Computed values

| Compound | Space group | measured | Method | Result |
|---|---|---|---|---|
| monoclinic Bi2AsS2 | C2/m, no. 12 | - | r²SCAN+rVV10 | mass per unit volume 7.17 g/cm3; formation energy with respect to competing phases 15 meV/atom; cohesion energy 3.14 eV per atom |
| monoclinic Ca2Nb2O7 | P21/c, no. 14 | Ca2Nb2O7 (P21): density 4.39 g/cm³ | DFT (r2SCAN) | mass per unit volume 3.87 g/cm3; cohesion energy 6.44 eV per atom |
| monoclinic Zn2As2O7 | C2/m, no. 12 | - | DFT (r2SCAN) | mass per unit volume 4.98 g/cm3; formation energy with respect to competing phases 14 meV/atom; cohesion energy 4.03 eV per atom |
| double perovskite La2MgPtO6 | - | - | DFT (r2SCAN) | mass per unit volume 7.89 g/cm3; formation energy with respect to competing phases -61 meV/atom; cohesion energy 5.98 eV per atom |
| cubic LaBi | Fm-3m, no. 225 | - | DFT-PBEsol | mass per unit volume 8.20 g/cm3; formation energy with respect to competing phases -158 meV/atom; density of states at the Fermi energy 0.14 per eV per atom |
| orthorhombic YWN2 | Pnma, no. 62 | - | DFT (r2SCAN) | mass per unit volume 10.43 g/cm3; formation energy with respect to competing phases -2 meV/atom; cohesion energy 6.67 eV per atom; density of states at the Fermi energy 0.06 per eV per atom |
| Pd2Al | Pnma | density 9.339 g/cm³ (X-ray) | DFT (r2SCAN) | mass per unit volume 9.26 g/cm3; formation energy with respect to competing phases -28 meV/atom; cohesion energy 4.76 eV per atom; density of states at the Fermi energy 0.37 per eV per atom |
| orthorhombic Sc4AsTe3 | Cmmm, no. 65 | - | r²SCAN+rVV10 | mass per unit volume 5.50 g/cm3; formation energy with respect to competing phases 49 meV/atom; cohesion energy 4.82 eV per atom; density of states at the Fermi energy 0.54 per eV per atom |